{"formula": "AuRhO2", "sg": "R-3m", "case": "+3.6% shear strain between [1-100] and [0001]", "xc": "BLYP", "remark": "doubtful", "CBM effective mass [m_0]": 0.48}
{"formula": "LiNbRhTl", "sg": "F-43m", "xc": "optB88-vdW", "CBM effective mass [m_0]": 0.33}
{"formula": "C2Hf3Te2Ti", "sg": "P-3m1", "xc": "LDA", "DOS within ~0.4 eV of E_F [states/eV per atom]": 0.281}
{"formula": "Cl3CsTa", "sg": "P6_3/mmc", "xc": "GGA-PBEsol", "mass density [g/cm^3]": 5.290, "mean nearest-neighbour (NN) spacing [angstrom]": 2.724, "length of lattice vector a [angstrom]": 7.665, "cell parameter along the c axis [angstrom]": 5.185, "⟨d_NN⟩ (Ta site, 6-fold coordination) [angstrom]": 2.551}